am-SiO2 with a surface OH concentration of 4.1 per nm², O atom (in C12H28HfO4; bonded to C and Hf, and to Si of the surface) of reacted Hf(OiPr)4 (split into C9H21HfO3 (on O) and C3H7O (on Si)), 0.34 nm⁻² coverage / r2SCAN on r2SCAN+rVV10 geometries (remark: one small patch, and a learned potential made the glass; the surface is metastable, as it has a lower form; other products may be lower) / ground-state partial charge on O from Bader analysis -1.40 e / q_Bader(O) with the core hole (hole charge included) -0.81 e / Bader electrons gained by the adsorbate upon core-hole creation (overestimates the charge transfer) 0.16
Ni2Si (Pnma), Zr migration by the vacancy mechanism, on Ni's site, paired with a vacancy of Ni, axes b < a < c / PBEsol on r2SCAN geometries (remark: not checked against measurements; an upper bound; activation energies built on it missed their lab check) / migration energy along [100] 1.85 eV / upper-bound migration barrier for diffusion in the (001) plane 1.99 eV / upper bound on the barrier to 3D long-range migration, Em 2.18 eV / E_saddle,max (solute hops) − E_min (solute–vacancy pair) 1.66 eV
aqueous [Cd(C6H5O7)(OH)(H2O)]²⁻, roughly trigonal bipyramidal, singlet, ligand bound by 1 alcohol OH and 2 carboxyl O, protonated at coordinated alcohol O; ligand, in any protonation state: citrate / B3LYP-D4/C-PCM with no outer waters / length of the shortest bond between Cd and a carboxyl O of the ligand 2.245 Å / longest Cd–O coordination bond length to a carboxyl donor atom 2.349 Å / d(Cd–OH, ligand alcohol) 2.305 Å / Cd–OOH distance 2.099 Å / Cd–OH₂ distance 2.511 Å
BN (F-43m), (C(N)–C(B)) defect complex, charge +1, spin 1/2, about Cs symmetry, nucleus: N with 4 B at 1.55 to 1.59 Å, 2.52 Å from the atom with the most spin, mean of 2 alike / HSE06 hybrid DFT / isotropic part of the nitrogen-14 hyperfine tensor 5.42 MHz / ¹⁴N anisotropic hyperfine constant b (A∥ = a + 2b) 3.61 MHz / e²Qq/h (¹⁴N) 0.45 MHz / quadrupole asymmetry parameter 0.18 / spin-up minus spin-down electron count in the atom's Voronoi cell 0.057 electrons / PAW-sphere s spin population of the atom 0.003 electrons
the La adatom on Si-terminated ThSi2-type LaSi2(101), top atoms shifted to the lowest form found in the cut's own cell / RPBE (remark: the same calculation in r2SCAN missed its lab check on pure metals' adatoms; its lowest form is La on Si's site plus Si adatom; a lower path may exist; this form of the face wouldn't be stable in equilibrium) / migration barrier along [010] 0.81 eV / effective diffusion barrier along [010], formation energy plus migration barrier, stoichiometric crystal at 300 °C 1.99 eV / energy difference ΔE (saddle point minus unreconstructed defect) for the [010] migration path 0.51 eV / barrier height for migration crosswise to [010] 1.05 eV / activation energy Q for diffusion transverse to [010], formation plus migration, at exact stoichiometry and 300 °C 2.23 eV / migration barrier across [010] relative to the lowest metastable state on the path 0.74 eV
V_O–N complex near the Si(001)/Al2O3 interface, a-Al2O3, 0.2 Å from interface 1 = upper Si(001) surface in contact with Al2O3 / HISS (remark: one site in one model; the same calculation in HSE06 missed its lab check) / E(0/-1) − EV, with EV of Si 0.18 eV
bare (10-10) surface of GaN, ordered monolayer of the phosphonic acid C11H23O3P (R-PO(OH)2 → RPO3H* + H*, R = undec-10-enyl, H* on a surface anion), Γ = 2.43 molecules nm⁻², 2/cell / rev-vdW-DF2 (remark: this kind of calculation missed its lab check; such changes were mostly too negative; protons moved, so the layer isn't quite the equation's product) / coating-induced vacuum level shift without band bending 0.93 eV
the gas-phase dissociative ionization e⁻ + SbMe2(OiPr) → SbMe2 + OiPr⁺ (rearranged) + 2 e⁻ / CCSD(T)//ωB97X-D3(BJ) (remark: not checked against measurements) / thermodynamic threshold energy at 0 K 8.81 eV
uncovered, distorted (100) face of TaN in its cubic phase, Ta atom (bonded to 5 N, and to N of the surface) of intact adsorbed Ta(NMe2)5, 0.65 nm⁻² coverage / RPBE ΔSCF on r2SCAN+rVV10 geometries (remark: not checked against measurements; the thin slab distorts; the surface is metastable, as it has a lower form; partly dissociated, with a bond stretched by over 18%; the slab is probably too thin, so it may be 0.4 eV off; less sure for a transition metal in a compound) / core-level Ta 4f7/2 binding-energy shift (relative to Ta bonded to 5 N in gaseous Ta(NMe2)5, after adding the adsorbate-free surface's work function) -1.55 eV
sinoite (Si2N2O), Mn(Si) defect, charge -1, spin 2, about C1 symmetry, nucleus: Si with 1 O at 1.62 Å and 3 N at 1.68 to 1.74 Å, 3.01 Å from the atom with the most spin / r2SCAN on HSE06 geometries / spin-up minus spin-down electron count in the atom's Voronoi cell 0.013 electrons
A-type La2O3, (Ge(La)–F(O)) defect complex, charge -1, spin 1/2, on the O site with 4 La at a mean 2.39 Å, about C1 symmetry, nucleus: O with 1 Ge at 1.93 Å and 3 La at 2.37 to 2.56 Å, 1.93 Å from the atom with the most spin / HSE06 hybrid DFT (remark: this charge is never the stable one) / ¹⁷O Fermi contact term -8.31 MHz / anisotropic part b of the ¹⁷O hyperfine interaction (A∥ = a_iso + 2b) -10.3 MHz / electric quadrupole interaction constant eQV_zz/h of O-17 -2.67 MHz / quadrupole asymmetry parameter 0.45 / spin-up minus spin-down electron count in the atom's Voronoi cell 0.073 electrons / PAW-sphere s spin population of the atom 0.001 electrons
oxygen-vacancy–hydrogen complex near the interface of m-HfO2(001) grown on a-SiO2, within monoclinic HfO2, 1.5 Å away from interface no. 1 / HSE06 hybrid DFT (remark: one site in one model) / total spin magnetic moment (q = 0) 1 Bohr magnetons / length of the shortest bond formed by the H atom, with Hf, charge state 0 2.008 Å / intrinsic atomic orbital charge, H atom, q = 0 -0.33 e / maximum Hirshfeld spin moment on a single atom (Hf), charge state 0 0.50 Bohr magnetons